Crystal  Symmetry  Method  Remark  Result
Ni3Fe8TeO18  #143  r2SCAN+U  the magnetic order is undecided  largest site-resolved magnetic moment 3.91 Bohr magnetons; μ0M 0.08 T; magnetic energy difference ΔE = E_other − EFM (lowest-energy other order) -186 meV per magnetic atom
Sc3Mn2Si3  #63  r2SCAN  -  largest site-resolved magnetic moment 3.13 Bohr magnetons; μ0M 0.00 T; magnitude of the spin polarization at the Fermi level 0.00 %; magnetic energy difference ΔE = E_other − EFM (lowest-energy other order) -58.8 meV per magnetic atom
CuCo2Se3  #11  r2SCAN+rVV10  -  largest site-resolved magnetic moment 2.15 Bohr magnetons; μ0M 0.00 T; magnetic energy difference ΔE = E_other − EFM (lowest-energy other order) -81 meV per magnetic atom
YBiCoS5  #4  r2SCAN+rVV10  the magnetic order is undecided  largest site-resolved magnetic moment 0.99 Bohr magnetons; μ0M 0.07 T; magnetic energy difference ΔE = E_other − EFM (lowest-energy other order) 0.0 meV per magnetic atom
YMn2CmO3Se2  C222  r2SCAN  -  largest site-resolved magnetic moment 6.33 Bohr magnetons; μ0M 0.00 T; magnetic energy difference ΔE = E_other − EFM (lowest-energy other order) -156 meV per magnetic atom
MnTc3O8  #21  r2SCAN  the magnetic order is undecided  largest site-resolved magnetic moment 3.13 Bohr magnetons; μ0M 0.49 T; magnitude of the spin polarization at the Fermi level 100 %; magnetic energy difference ΔE = E_other − EFM (lowest-energy other order) -63 meV per magnetic atom
Cs23Ba3GdNi4F48  P1  r2SCAN+U  the magnetic order is undecided  largest site-resolved magnetic moment 6.83 Bohr magnetons; μ0M 0.05 T; magnetic energy difference ΔE = E_other − EFM (lowest-energy other order) 0.0 meV per magnetic atom
Ba2LuO5  P-1  r2SCAN  the magnetic order is undecided  largest site-resolved magnetic moment 0.30 Bohr magnetons; μ0M 0.00 T; magnetic energy difference ΔE = E_other − EFM (lowest-energy other order) -1 meV per magnetic atom
CuFeIn2O5  #187  r2SCAN+U  -  largest site-resolved magnetic moment 3.83 Bohr magnetons; μ0M 0.00 T; magnetic energy difference ΔE = E_other − EFM (lowest-energy other order) -194 meV per magnetic atom
CrGe3  #51  r2SCAN  -  largest site-resolved magnetic moment 3.54 Bohr magnetons; μ0M 0.00 T; magnitude of the spin polarization at the Fermi level 0.00 %
TiCrB4  #191  r2SCAN  -  largest site-resolved magnetic moment 2.06 Bohr magnetons; μ0M 0.48 T; magnitude of the spin polarization at the Fermi level 61 %; magnetic energy difference ΔE = E_other − EFM (lowest-energy other order) 24 meV per magnetic atom
Cu6RuO8  #2  r2SCAN  the magnetic order is undecided  largest site-resolved magnetic moment 1.09 Bohr magnetons; μ0M 0.00 T; magnetic energy difference ΔE = E_other − EFM (lowest-energy other order) -42.3 meV per magnetic atom
Y4ZrSi  #57  r2SCAN  the magnetic order is undecided  largest site-resolved magnetic moment 0.42 Bohr magnetons; μ0M 0.13 T; magnitude of the spin polarization at the Fermi level 1 %; magnetic energy difference ΔE = E_other − EFM (lowest-energy other order) 2 meV per magnetic atom
Mn3RuGaSb5  #14  r2SCAN+rVV10  the magnetic order is undecided  largest site-resolved magnetic moment 3.86 Bohr magnetons; μ0M 0.62 T; magnitude of the spin polarization at the Fermi level 8 %; magnetic energy difference ΔE = E_other − EFM (lowest-energy other order) 0.0 meV per magnetic atom
Cu2Co3O5  P3m1  r2SCAN+U  -  largest site-resolved magnetic moment 2.32 Bohr magnetons; μ0M 0.00 T; magnetic energy difference ΔE = E_other − EFM (lowest-energy other order) -120 meV per magnetic atom
NiIrO4  #113  r2SCAN+U  -  largest site-resolved magnetic moment 1.39 Bohr magnetons; μ0M 0.19 T; magnitude of the spin polarization at the Fermi level 27 %; magnetic energy difference ΔE = E_other − EFM (lowest-energy other order) 12 meV per magnetic atom
CrHfNSe2  C2/m  r2SCAN+rVV10  -  largest site-resolved magnetic moment 2.89 Bohr magnetons; μ0M 0.00 T; magnetic energy difference ΔE = E_other − EFM (lowest-energy other order) -12 meV per magnetic atom
YIrO4  #14  r2SCAN  -  largest site-resolved magnetic moment 0.71 Bohr magnetons; μ0M 0.00 T; magnetic energy difference ΔE = E_other − EFM (lowest-energy other order) -41.3 meV per magnetic atom
Ba2Sr5Ta4V2O21  #155  r2SCAN  the magnetic order is undecided  largest site-resolved magnetic moment 0.83 Bohr magnetons; μ0M 0.05 T; magnitude of the spin polarization at the Fermi level 100 %; magnetic energy difference ΔE = E_other − EFM (lowest-energy other order) 0.0 meV per magnetic atom
vanadium(III) oxyfluoride  #1  r2SCAN+U  -  largest site-resolved magnetic moment 1.50 Bohr magnetons; μ0M 0.00 T; magnetic energy difference ΔE = E_other − EFM (lowest-energy other order) -37 meV per magnetic atom
BaCuFeF6  #19  r2SCAN+U  -  largest site-resolved magnetic moment 3.48 Bohr magnetons; μ0M 0.00 T; magnetic energy difference ΔE = E_other − EFM (lowest-energy other order) -4 meV per magnetic atom
SnIr2O6  #31  r2SCAN+rVV10  the magnetic order is undecided  largest site-resolved magnetic moment 0.22 Bohr magnetons; μ0M 0.01 T; magnitude of the spin polarization at the Fermi level 1 %; magnetic energy difference ΔE = E_other − EFM (lowest-energy other order) 0.0 meV per magnetic atom
ZrAu2Al2  #139  r2SCAN  -  largest site-resolved magnetic moment 0.56 Bohr magnetons; μ0M 0.11 T; magnitude of the spin polarization at the Fermi level 15 %; magnetic energy difference ΔE = E_other − EFM (lowest-energy other order) 6 meV per magnetic atom
Fe8O9(OH)6  #12  r2SCAN+U+rVV10  -  largest site-resolved magnetic moment 3.91 Bohr magnetons; μ0M 0.00 T; magnetic energy difference ΔE = E_other − EFM (lowest-energy other order) -190 meV per magnetic atom
Co2IrO4  #12  r2SCAN+U  -  largest site-resolved magnetic moment 2.64 Bohr magnetons; μ0M 0.15 T; magnetic energy difference ΔE = E_other − EFM (lowest-energy other order) -44 meV per magnetic atom
Zn2FeScO5  Pnma  r2SCAN+U  -  largest site-resolved magnetic moment 3.82 Bohr magnetons; μ0M 0.00 T; magnetic energy difference ΔE = E_other − EFM (lowest-energy other order) -131 meV per magnetic atom
Mn4Fe3Sb3  P-3m1  r2SCAN+rVV10  the magnetic order is undecided  largest site-resolved magnetic moment 3.91 Bohr magnetons; μ0M 0.28 T; magnitude of the spin polarization at the Fermi level 46 %; magnetic energy difference ΔE = E_other − EFM (lowest-energy other order) 0.0 meV per magnetic atom
FeInO3  #33  r2SCAN  -  largest site-resolved magnetic moment 3.74 Bohr magnetons; μ0M 0.00 T; magnetic energy difference ΔE = E_other − EFM (lowest-energy other order) -184 meV per magnetic atom
Sr3VSb3  #2  r2SCAN  the magnetic order is undecided  largest site-resolved magnetic moment 1.41 Bohr magnetons; μ0M 0.00 T; magnitude of the spin polarization at the Fermi level 0.00 %
Mn2AlO2F3  #115  r2SCAN+U  -  largest site-resolved magnetic moment 4.14 Bohr magnetons; μ0M 0.00 T; magnetic energy difference ΔE = E_other − EFM (lowest-energy other order) -32 meV per magnetic atom
Mn2Co5Sn  Amm2  r2SCAN  -  largest site-resolved magnetic moment 3.49 Bohr magnetons; μ0M 1.74 T; magnitude of the spin polarization at the Fermi level 72 %; magnetic energy difference ΔE = E_other − EFM (lowest-energy other order) 127 meV per magnetic atom
NiFeHfO5  #29  r2SCAN+U+rVV10  -  largest site-resolved magnetic moment 3.85 Bohr magnetons; μ0M 0.17 T; magnetic energy difference ΔE = E_other − EFM (lowest-energy other order) -96 meV per magnetic atom